With r2SCAN, we obtain for SiC (space group P42/mnm) an elastic constant C33 of 551.5 GPa, an elastic constant C44 of 163.1 GPa, a Poisson's ratio νH in the Hill approximation of 0.198, a HV (empirical estimate) of 24.27 GPa, an isotropic aggregate VP of 11.74 km s⁻¹ and a polycrystalline shear wave velocity of 7.204 km s⁻¹. Measurements on SiC (alpha, P63mc) find a Poisson's ratio of 0.14 (ceramic, 298 K, hot-pressed). Measurements on SiC (phase not stated) find a longitudinal speed of sound of 12.18 km/s (ceramic, SiC-B grade, density 3.23 g/cm3) and a transverse speed of sound of 7.52 km/s (ceramic, 293 K, sintered). Measurements on SiC (α, P63mc) find a Vickers hardness of 2500 kgf/mm² (pressureless-sintered dense commercial ceramic).